Simulation summary

| Formula | Case | Method | Remark | Average length of the stretching bonds [Å] |
|---|---|---|---|---|
| α-cristobalite SiO2(101) surface with 4.9 single silanol groups per nm² | band of the O-H stretch of hydrogen-bonded OH bonded to Ge (the lower in wavenumber of 2 such; one mode per cell) at the reacting site after the step Ge-O-H* + Hf(NMe2)4 → Ge-O-Hf(NMe2)3* + HNMe2 (earlier: GeCl4 binds at O-H and loses Cl as HCl, then H2O replaces the grafted group's Cl with OH, releasing HCl (three times)), 1.6 nm² cell | GGA-PBEsol | the product may have lower forms | 1.033 |